Relaxed structures from a DFT study of the etch step *TiF + *F → TiF2(g) (the Ti is an adatom, and takes F from the terrace) on Ti(0001) with 3.4 F per nm² on its terrace

They can include metastable forms and reference structures, such as a clean host or a free molecule. Learned potentials proposed many of the starting structures, and made any amorphous part.

A slab (F5Ti65, net moment 10 μB), relaxed in r2SCAN+rVV10 with the first 32 atoms held:
70
Lattice="11.7103 0 0 -5.8552 10.1414 0 0 0 22.5" pbc="T T F"
Ti 0 1.69 6
Ti 2.928 1.69 6
Ti 5.855 1.69 6
Ti 8.783 1.69 6
Ti -1.464 4.226 6
Ti 1.464 4.226 6
Ti 4.391 4.226 6
Ti 7.319 4.226 6
Ti -2.928 6.761 6
Ti 0 6.761 6
Ti 2.928 6.761 6
Ti 5.855 6.761 6
Ti -4.391 9.296 6
Ti -1.464 9.296 6
Ti 1.464 9.296 6
Ti 4.391 9.296 6
Ti 1.464 0.845 8.313
Ti 4.391 0.845 8.313
Ti 7.319 0.845 8.313
Ti 10.246 0.845 8.313
Ti 0 3.381 8.313
Ti 2.928 3.381 8.313
Ti 5.855 3.381 8.313
Ti 8.783 3.381 8.313
Ti -1.464 5.916 8.313
Ti 1.464 5.916 8.313
Ti 4.391 5.916 8.313
Ti 7.319 5.916 8.313
Ti -2.928 8.451 8.313
Ti 0 8.451 8.313
Ti 2.928 8.451 8.313
Ti 5.855 8.451 8.313
Ti 5.865 1.536 10.578
Ti 4.249 4.296 10.633
Ti 7.429 4.324 10.619
Ti 8.707 1.749 10.748
Ti 0.005 1.694 10.813
Ti 2.988 1.754 10.775
Ti -1.452 4.185 10.766
Ti 1.475 4.16 10.777
Ti 5.844 6.684 10.806
Ti -3.007 6.788 10.804
Ti -0.019 6.762 10.808
Ti 2.992 6.813 10.77
Ti -4.361 9.331 10.759
Ti -1.49 9.252 10.767
Ti 1.478 9.266 10.787
Ti 4.354 9.329 10.755
Ti 5.853 3.304 12.461
Ti 4.461 0.892 12.916
Ti 10.183 0.882 12.948
Ti 1.538 5.907 12.902
Ti 5.854 8.522 12.904
Ti 1.517 0.87 12.98
Ti 7.287 0.912 12.959
Ti 8.68 3.403 12.993
Ti 0.009 3.451 12.99
Ti -1.542 5.885 12.954
Ti -2.911 8.445 12.98
Ti 2.918 8.435 12.98
Ti -0.004 8.474 12.998
Ti 3.017 3.364 13.096
Ti 4.456 5.788 13.083
Ti 7.22 5.827 13.109
F -0.032 0.079 14.142
F 1.405 2.555 14.209
F -1.44 7.54 14.187
F 1.44 7.53 14.17
Ti 5.857 3.597 14.726
F 5.859 5.601 14.769

A slab (F5Ti65, net moment 11 μB), relaxed in r2SCAN+rVV10 with the first 32 atoms held:
70
Lattice="11.7103 0 0 -5.8552 10.1414 0 0 0 22.5" pbc="T T F"
Ti 0 1.69 6
Ti 2.928 1.69 6
Ti 5.855 1.69 6
Ti 8.783 1.69 6
Ti -1.464 4.226 6
Ti 1.464 4.226 6
Ti 4.391 4.226 6
Ti 7.319 4.226 6
Ti -2.928 6.761 6
Ti 0 6.761 6
Ti 2.928 6.761 6
Ti 5.855 6.761 6
Ti -4.391 9.296 6
Ti -1.464 9.296 6
Ti 1.464 9.296 6
Ti 4.391 9.296 6
Ti 1.464 0.845 8.313
Ti 4.391 0.845 8.313
Ti 7.319 0.845 8.313
Ti 10.246 0.845 8.313
Ti 0 3.381 8.313
Ti 2.928 3.381 8.313
Ti 5.855 3.381 8.313
Ti 8.783 3.381 8.313
Ti -1.464 5.916 8.313
Ti 1.464 5.916 8.313
Ti 4.391 5.916 8.313
Ti 7.319 5.916 8.313
Ti -2.928 8.451 8.313
Ti 0 8.451 8.313
Ti 2.928 8.451 8.313
Ti 5.855 8.451 8.313
Ti 5.86 1.533 10.627
Ti 4.281 4.289 10.632
Ti 7.415 4.325 10.628
Ti 8.697 1.739 10.749
Ti -2.992 6.755 10.748
Ti -4.403 9.35 10.738
Ti 4.396 9.319 10.726
Ti 0.023 1.726 10.813
Ti 3.011 1.738 10.799
Ti -1.441 4.177 10.766
Ti 1.472 4.188 10.809
Ti 5.863 6.728 10.832
Ti 0.002 6.775 10.781
Ti 2.975 6.772 10.771
Ti -1.47 9.295 10.772
Ti 1.485 9.295 10.812
Ti 5.862 3.313 12.497
Ti 10.187 0.877 12.918
Ti -1.528 5.89 12.906
Ti 1.492 5.948 12.949
Ti -2.951 8.411 12.873
Ti 2.977 8.422 12.923
Ti 5.864 8.538 12.93
Ti 1.521 0.879 12.981
Ti 4.45 0.858 13.016
Ti 7.304 0.93 13.022
Ti 0.01 3.447 13.022
Ti 8.681 3.402 12.983
Ti -0.013 8.45 12.995
Ti 3.027 3.377 13.082
Ti 4.477 5.794 13.071
Ti 7.256 5.837 13.112
F -0.032 0.091 14.143
F 1.412 2.554 14.222
F 1.518 7.646 14.17
F 0.069 10.111 14.231
Ti 5.866 3.723 14.773
F 5.871 5.752 14.753

A slab (F5Ti65, net moment 10.8 μB), relaxed in r2SCAN+rVV10 with the first 32 atoms held:
70
Lattice="11.7103 0 0 -5.8552 10.1414 0 0 0 22.5" pbc="T T F"
Ti 0 1.69 6
Ti 2.928 1.69 6
Ti 5.855 1.69 6
Ti 8.783 1.69 6
Ti -1.464 4.226 6
Ti 1.464 4.226 6
Ti 4.391 4.226 6
Ti 7.319 4.226 6
Ti -2.928 6.761 6
Ti 0 6.761 6
Ti 2.928 6.761 6
Ti 5.855 6.761 6
Ti -4.391 9.296 6
Ti -1.464 9.296 6
Ti 1.464 9.296 6
Ti 4.391 9.296 6
Ti 1.464 0.845 8.313
Ti 4.391 0.845 8.313
Ti 7.319 0.845 8.313
Ti 10.246 0.845 8.313
Ti 0 3.381 8.313
Ti 2.928 3.381 8.313
Ti 5.855 3.381 8.313
Ti 8.783 3.381 8.313
Ti -1.464 5.916 8.313
Ti 1.464 5.916 8.313
Ti 4.391 5.916 8.313
Ti 7.319 5.916 8.313
Ti -2.928 8.451 8.313
Ti 0 8.451 8.313
Ti 2.928 8.451 8.313
Ti 5.855 8.451 8.313
Ti 2.89 6.582 10.618
Ti 1.374 9.418 10.617
Ti 4.522 9.365 10.616
Ti 2.932 1.646 10.747
Ti -1.447 4.24 10.749
Ti 4.459 4.198 10.723
Ti 8.792 1.626 10.836
Ti -0.032 1.736 10.767
Ti 5.915 1.704 10.828
Ti 1.385 4.244 10.797
Ti 7.278 4.235 10.762
Ti -2.928 6.77 10.764
Ti 0.091 6.804 10.78
Ti 5.766 6.823 10.774
Ti -4.39 9.229 10.829
Ti -1.505 9.253 10.764
Ti 2.928 8.366 12.473
Ti 2.956 3.396 12.84
Ti 1.431 0.867 12.947
Ti 8.752 3.437 12.907
Ti 4.304 5.922 12.945
Ti -1.409 5.953 12.928
Ti 7.284 5.993 12.929
Ti 0.149 8.534 12.937
Ti 4.391 0.797 12.96
Ti -0.054 3.366 13.003
Ti 5.854 3.386 13.003
Ti -2.894 8.427 13.013
Ti 10.242 0.73 13.063
Ti 1.481 5.968 13.076
Ti 5.73 8.436 13.066
Ti 7.403 0.804 13.16
F 2.87 0.024 14.172
F 7.354 2.631 14.201
F -0.014 5.061 14.198
F -4.422 7.671 14.203
F 8.88 0.58 14.732
Ti 2.967 8.715 14.732

A slab (F3Ti64, net moment 4.9 μB), relaxed in r2SCAN+rVV10 with the first 32 atoms held:
67
Lattice="11.7103 0 0 -5.8552 10.1414 0 0 0 22.5" pbc="T T F"
Ti 0 1.69 6
Ti 2.928 1.69 6
Ti 5.855 1.69 6
Ti 8.783 1.69 6
Ti -1.464 4.226 6
Ti 1.464 4.226 6
Ti 4.391 4.226 6
Ti 7.319 4.226 6
Ti -2.928 6.761 6
Ti 0 6.761 6
Ti 2.928 6.761 6
Ti 5.855 6.761 6
Ti -4.391 9.296 6
Ti -1.464 9.296 6
Ti 1.464 9.296 6
Ti 4.391 9.296 6
Ti 1.464 0.845 8.313
Ti 4.391 0.845 8.313
Ti 7.319 0.845 8.313
Ti 10.246 0.845 8.313
Ti 0 3.381 8.313
Ti 2.928 3.381 8.313
Ti 5.855 3.381 8.313
Ti 8.783 3.381 8.313
Ti -1.464 5.916 8.313
Ti 1.464 5.916 8.313
Ti 4.391 5.916 8.313
Ti 7.319 5.916 8.313
Ti -2.928 8.451 8.313
Ti 0 8.451 8.313
Ti 2.928 8.451 8.313
Ti 5.855 8.451 8.313
Ti 2.917 1.646 10.745
Ti 0.037 1.71 10.75
Ti 4.446 4.228 10.72
Ti -2.892 6.783 10.749
Ti 5.83 6.77 10.724
Ti -1.508 9.308 10.744
Ti 1.493 9.342 10.72
Ti 4.388 9.273 10.724
Ti 5.832 1.675 10.793
Ti 8.755 1.707 10.778
Ti -1.489 4.21 10.792
Ti 7.319 4.192 10.779
Ti 1.432 4.27 10.773
Ti 0.025 6.713 10.774
Ti 2.888 6.735 10.783
Ti -4.408 9.284 10.809
Ti 2.965 3.393 12.836
Ti 0.03 8.48 12.838
Ti 10.283 0.822 12.885
Ti 4.386 5.896 12.935
Ti 7.316 5.96 12.882
Ti 5.793 8.415 12.937
Ti 2.909 8.453 12.933
Ti 4.357 0.825 12.974
Ti 7.314 0.841 12.989
Ti 1.456 0.86 12.991
Ti -0.002 3.375 12.982
Ti 5.848 3.375 12.989
Ti 8.761 3.367 12.999
Ti -1.469 5.916 12.981
Ti -2.917 8.436 12.992
Ti 1.466 5.916 13.051
F 7.305 2.527 14.21
F -0.013 5.063 14.213
F -2.942 10.132 14.199

A slab (F5Ti65, net moment 8.5 μB), relaxed in r2SCAN+rVV10 with the first 32 atoms held:
70
Lattice="11.7103 0 0 -5.8552 10.1414 0 0 0 22.5" pbc="T T F"
Ti 0 1.69 6
Ti 2.928 1.69 6
Ti 5.855 1.69 6
Ti 8.783 1.69 6
Ti -1.464 4.226 6
Ti 1.464 4.226 6
Ti 4.391 4.226 6
Ti 7.319 4.226 6
Ti -2.928 6.761 6
Ti 0 6.761 6
Ti 2.928 6.761 6
Ti 5.855 6.761 6
Ti -4.391 9.296 6
Ti -1.464 9.296 6
Ti 1.464 9.296 6
Ti 4.391 9.296 6
Ti 1.464 0.845 8.313
Ti 4.391 0.845 8.313
Ti 7.319 0.845 8.313
Ti 10.246 0.845 8.313
Ti 0 3.381 8.313
Ti 2.928 3.381 8.313
Ti 5.855 3.381 8.313
Ti 8.783 3.381 8.313
Ti -1.464 5.916 8.313
Ti 1.464 5.916 8.313
Ti 4.391 5.916 8.313
Ti 7.319 5.916 8.313
Ti -2.928 8.451 8.313
Ti 0 8.451 8.313
Ti 2.928 8.451 8.313
Ti 5.855 8.451 8.313
Ti 1.494 4.03 10.554
Ti -0.194 6.848 10.6
Ti 3.125 6.85 10.589
Ti 5.87 1.676 10.747
Ti -1.365 4.314 10.727
Ti -4.351 9.338 10.745
Ti 4.3 9.37 10.743
Ti -0.064 1.67 10.785
Ti 2.994 1.714 10.816
Ti 8.808 1.662 10.783
Ti 7.315 4.248 10.753
Ti 4.3 4.282 10.85
Ti 5.876 6.641 10.763
Ti -2.972 6.707 10.815
Ti 1.452 9.145 10.793
Ti -1.412 9.336 10.825
Ti 1.483 5.926 12.284
Ti 8.868 3.436 12.845
Ti 5.806 8.422 12.764
Ti 7.315 0.774 12.936
Ti 5.871 3.358 12.935
Ti 0.055 3.485 12.925
Ti 10.255 0.826 13.036
Ti 1.46 0.896 12.968
Ti 4.419 0.864 13.002
Ti 7.301 5.896 13.035
Ti -2.954 8.462 12.952
Ti 2.826 3.522 13.106
Ti -1.39 5.96 13.114
Ti 0.052 8.278 13.099
Ti 2.903 8.347 13.054
Ti 4.28 5.901 13.205
F 2.894 0 14.17
F 5.872 5.008 14.225
F 2.925 10.115 14.194
Ti 1.464 5.901 14.571
F 3.178 4.823 14.795
F -0.295 6.916 14.765

A slab (F5Ti65, net moment 8.4 μB), relaxed in r2SCAN+rVV10 with the first 32 atoms held:
70
Lattice="11.7103 0 0 -5.8552 10.1414 0 0 0 22.5" pbc="T T F"
Ti 0 1.69 6
Ti 2.928 1.69 6
Ti 5.855 1.69 6
Ti 8.783 1.69 6
Ti -1.464 4.226 6
Ti 1.464 4.226 6
Ti 4.391 4.226 6
Ti 7.319 4.226 6
Ti -2.928 6.761 6
Ti 0 6.761 6
Ti 2.928 6.761 6
Ti 5.855 6.761 6
Ti -4.391 9.296 6
Ti -1.464 9.296 6
Ti 1.464 9.296 6
Ti 4.391 9.296 6
Ti 1.464 0.845 8.313
Ti 4.391 0.845 8.313
Ti 7.319 0.845 8.313
Ti 10.246 0.845 8.313
Ti 0 3.381 8.313
Ti 2.928 3.381 8.313
Ti 5.855 3.381 8.313
Ti 8.783 3.381 8.313
Ti -1.464 5.916 8.313
Ti 1.464 5.916 8.313
Ti 4.391 5.916 8.313
Ti 7.319 5.916 8.313
Ti -2.928 8.451 8.313
Ti 0 8.451 8.313
Ti 2.928 8.451 8.313
Ti 5.855 8.451 8.313
Ti 2.951 1.493 10.615
Ti 1.295 4.299 10.587
Ti 4.548 4.336 10.596
Ti 8.763 1.699 10.691
Ti -4.49 9.325 10.743
Ti 0.135 1.744 10.792
Ti 5.745 1.762 10.824
Ti -1.449 4.13 10.833
Ti 7.334 4.158 10.794
Ti 2.941 6.649 10.766
Ti -2.915 6.701 10.761
Ti -0.018 6.827 10.766
Ti 5.857 6.823 10.808
Ti 4.392 9.242 10.752
Ti 1.454 9.258 10.775
Ti -1.364 9.359 10.783
Ti 2.931 3.445 12.368
Ti 10.23 0.87 12.81
Ti -2.951 8.51 12.819
Ti 7.322 0.841 12.895
Ti 1.439 5.836 12.929
Ti 2.941 8.372 12.934
Ti 8.763 3.328 12.974
Ti -1.431 5.884 12.968
Ti 4.382 5.874 13.03
Ti 7.329 5.879 12.952
Ti -0.01 8.453 13.021
Ti 5.855 8.508 13.019
Ti 1.592 0.923 13.095
Ti 0.182 3.324 13.148
Ti 5.67 3.41 13.096
Ti 4.357 0.928 13.189
F 5.929 0.002 14.202
F 8.792 5.049 14.169
F 4.393 7.612 14.197
Ti 2.94 3.015 14.671
F 1.059 2.323 14.803
F 4.843 2.391 14.793

A slab (F5Ti65, net moment 8.9 μB), relaxed in r2SCAN+rVV10 with the first 32 atoms held:
70
Lattice="11.7103 0 0 -5.8552 10.1414 0 0 0 22.5" pbc="T T F"
Ti 0 1.69 6
Ti 2.928 1.69 6
Ti 5.855 1.69 6
Ti 8.783 1.69 6
Ti -1.464 4.226 6
Ti 1.464 4.226 6
Ti 4.391 4.226 6
Ti 7.319 4.226 6
Ti -2.928 6.761 6
Ti 0 6.761 6
Ti 2.928 6.761 6
Ti 5.855 6.761 6
Ti -4.391 9.296 6
Ti -1.464 9.296 6
Ti 1.464 9.296 6
Ti 4.391 9.296 6
Ti 1.464 0.845 8.313
Ti 4.391 0.845 8.313
Ti 7.319 0.845 8.313
Ti 10.246 0.845 8.313
Ti 0 3.381 8.313
Ti 2.928 3.381 8.313
Ti 5.855 3.381 8.313
Ti 8.783 3.381 8.313
Ti -1.464 5.916 8.313
Ti 1.464 5.916 8.313
Ti 4.391 5.916 8.313
Ti 7.319 5.916 8.313
Ti -2.928 8.451 8.313
Ti 0 8.451 8.313
Ti 2.928 8.451 8.313
Ti 5.855 8.451 8.313
Ti 1.501 4.062 10.554
Ti -0.176 6.844 10.588
Ti 5.86 1.665 10.749
Ti 7.308 4.236 10.735
Ti 3.094 6.836 10.655
Ti -0.06 1.652 10.767
Ti 2.972 1.736 10.81
Ti 8.817 1.676 10.784
Ti -1.363 4.333 10.756
Ti 4.325 4.283 10.838
Ti 5.88 6.655 10.77
Ti 1.498 9.185 10.763
Ti -4.347 9.295 10.761
Ti -1.478 9.388 10.757
Ti 4.319 9.353 10.774
Ti -2.907 6.703 10.851
Ti 1.367 5.932 12.392
Ti 8.868 3.454 12.834
Ti 5.816 8.411 12.805
Ti 7.318 0.793 12.936
Ti 0.099 3.437 12.879
Ti 5.88 3.362 12.93
Ti -0.016 8.374 12.856
Ti 10.25 0.835 13.037
Ti 1.459 0.86 12.955
Ti 4.397 0.895 12.998
Ti 7.325 5.884 13.014
Ti -2.882 8.444 12.983
Ti 2.823 3.537 13.07
Ti 2.878 8.363 13.085
Ti 4.281 5.911 13.199
Ti -1.308 5.921 13.38
F 2.91 0.011 14.169
F 5.886 5.012 14.208
F 2.914 10.135 14.204
Ti 1.405 5.656 14.707
F 3.225 4.778 14.785
F -0.489 5.829 15.218
